First-principles data

formula; symmetry; case; method; remark; result
Ge2 Ni1 Pd2 V1; P4̄m2; neutral Pd on the vanadium site, calculated in a cell of 24 atoms; DFT-PBEsol; -; "density of states within about 0.4 eV of the Fermi energy 0.835 states/eV per atom; spin polarisation of the electronic states near the Fermi level -3.97 %; net spin magnetisation per cell 0.188 μ_B; maximum spin magnetic moment on a single atom 0.797 μ_B"
TiP-type zirconium monophosphide; -; Zr-site Hf, substitution level 1/16; v2-sregTM; -; density of states within about 0.4 eV of the Fermi energy 0.307 states/eV per atom
P1 Se3 Sn1; P2₁/c; Se-site Bi (site 2 of 3), substitution level 1/24; DFT (r2SCAN); -; substitutional energy 1.32 eV
tantalum digermanide; P3₂12; -; BLYP; -; density of states within about 0.4 eV of the Fermi energy 0.320 states/eV per atom
As4 Ca1 Ni1 Pd1 Sr1; P1; -; hybrid DFT (HSE06); -; density of states within about 0.4 eV of the Fermi energy 0.291 states/eV per atom
Au3 Ga1 La2 Zn4; P4̄m2; Zn-site Al (site 1 of 3), substitution level 1/16; hybrid DFT (HSE06); -; substitutional energy -0.52 eV
Ga1 In1 N2 Sc4; P6̄m2; (112̄0)-oriented surface, 6.4 Å thick layer; HISS; doubtful: it includes the strain energy of another functional's geometry; surface energy σ 1.49 J/m^2
S8 Sn2 Ta1 Ti1; P2/m; -; optPBE-vdW; -; density of states within about 0.4 eV of the Fermi energy 0.273 states/eV per atom
Br1 Cl5 Hf2 K2; Amm2; -; DFT (r2SCAN); doubtful: the cell and its end members may not have kept one structure; E_mix (ref. KHfCl₃ and KHfBr₃, both P63/mmc) -0.461 meV per atom
Sb3 Sc4 Se1; Pmm2; -; rMS-RPBEl; -; density of states within about 0.4 eV of the Fermi energy 0.375 states/eV per atom
Au1 Mg1 P1; P3m1; neutral P vacancy (7-fold site), calculated in a cell of 24 atoms; DFT (r2SCAN); doubtful; density of states within about 0.4 eV of the Fermi energy 0.195 states/eV per atom
Au4Ag3Sn2; C2/m; -; MACE-MPA-0 (machine-learned potential); -; volume 19.4 Å³/atom